When tetragonal rubidium lithium technetium oxide Rb₂LiTcO₄ (I-4, #82) is calculated with DFT (PBEsol), the elastic constant C33 is 49.58 GPa, the elastic constant C44 is 19.87 GPa, the Poisson's ratio (Hill average) is 0.281, the longitudinal speed of sound in a polycrystal is 4.035 km/s, the transverse speed of sound in a polycrystal is 2.227 km/s and the elastic Debye temperature is 290.4 K. When tetragonal cesium rubidium calcium antimonide CsRbCa₂Sb₂ (P4mm, #99) is calculated with DFT (PBEsol), the elastic constant C33 is 29.02 GPa, the elastic constant C44 is 5.81 GPa, the Poisson's ratio (Hill average) is 0.287, the longitudinal speed of sound in a polycrystal is 2.917 km/s, the transverse speed of sound in a polycrystal is 1.594 km/s and the elastic Debye temperature is 153.6 K. We ran SOGGA on tetragonal intermetallic LaAu₂Ga₂ (I4/mmm, #139) and found that its elastic constant C33 is 152.3 GPa, its elastic constant C44 is 39.22 GPa, its Poisson's ratio (Hill average) is 0.357, its longitudinal speed of sound in a polycrystal is 3.680 km/s, its transverse speed of sound in a polycrystal is 1.733 km/s and its elastic Debye temperature is 213.8 K. We ran DFT (PBEsol) on rhombohedral cadmium indium gallium oxide Cd₂In₃GaO₈ (R-3m, #166) and found that its elastic constant C33 is 219.8 GPa, its elastic constant C44 is 43.42 GPa, its Poisson's ratio (Hill average) is 0.351, its longitudinal speed of sound in a polycrystal is 5.524 km/s, its transverse speed of sound in a polycrystal is 2.650 km/s and its elastic Debye temperature is 375.1 K. When hexagonal intermetallic NbRhNi (P6₃/mmc, #194) is calculated with HSE06 hybrid DFT, the elastic constant C33 is 470.8 GPa, the elastic constant C44 is 68.21 GPa, the Poisson's ratio (Hill average) is 0.348, the longitudinal speed of sound in a polycrystal is 5.970 km/s, the transverse speed of sound in a polycrystal is 2.881 km/s and the elastic Debye temperature is 403.0 K. When Lu4SnC2As (P-6m2) is calculated with r2SCAN meta-GGA, the elastic constant C33 is 211.2 GPa, the elastic constant C44 is 67.35 GPa, the Poisson's ratio (Hill average) is 0.223, the longitudinal speed of sound in a polycrystal is 4.332 km/s, the transverse speed of sound in a polycrystal is 2.587 km/s and the elastic Debye temperature is 316.5 K. We ran DFT (PBEsol) on tetragonal intermetallic ZrHf₂Ru₃ (P4/mmm, #123) and found that its elastic constant C33 is 381.7 GPa, its elastic constant C44 is 78.67 GPa, its Drude plasma energy (mean over directions) is 4.518 eV, its Drude plasma energy (in the basal plane) is 4.601 eV, its Drude plasma energy (along c) is 4.349 eV and its resistivity times mean free path, ρλ (mean over directions) is 19.11 10⁻¹⁶ Ω m². We ran DFT (PBEsol) on tetragonal intermetallic TaIr₅Al₄ (P4/mmm, #123) and found that its elastic constant C33 is 401.9 GPa, its elastic constant C44 is 153.8 GPa, its Poisson's ratio (Hill average) is 0.271, its longitudinal speed of sound in a polycrystal is 5.448 km/s, its transverse speed of sound in a polycrystal is 3.055 km/s and its elastic Debye temperature is 422.2 K. We ran DFT (PBEsol) on tetragonal intermetallic CaMg₃La₂ (P4/mmm, #123) and found that its elastic constant C33 is 44.62 GPa, its elastic constant C44 is 31.99 GPa, its Drude plasma energy (mean over directions) is 2.762 eV, its Drude plasma energy (in the basal plane) is 2.732 eV, its Drude plasma energy (along c) is 2.821 eV and its resistivity times mean free path, ρλ (mean over directions) is 21.94 10⁻¹⁶ Ω m². We ran DFT (PBEsol) on InGaAl2P4 (P-4m2) and found that its elastic constant C33 is 118.7 GPa, its elastic constant C44 is 54.83 GPa, its Poisson's ratio (Hill average) is 0.275, its Vickers hardness (empirical estimate) is 6.475 GPa, its longitudinal speed of sound in a polycrystal is 6.286 km/s and its transverse speed of sound in a polycrystal is 3.501 km/s. When tetragonal intermetallic HfTiZn (P4/nmm, #129) is calculated with DFT (PBEsol), the elastic constant C33 is 151.3 GPa, the elastic constant C44 is 105.9 GPa, the Poisson's ratio (Hill average) is 0.294, the longitudinal speed of sound in a polycrystal is 4.587 km/s, the transverse speed of sound in a polycrystal is 2.476 km/s and the elastic Debye temperature is 317.8 K. We ran HSE06 hybrid DFT on YFe2Ga2C (P4/mmm) and found that its elastic constant C33 is 238.5 GPa, its elastic constant C44 is 116.3 GPa, its Poisson's ratio (Hill average) is 0.211, its longitudinal speed of sound in a polycrystal is 6.680 km/s, its transverse speed of sound in a polycrystal is 4.045 km/s and its elastic Debye temperature is 561.2 K.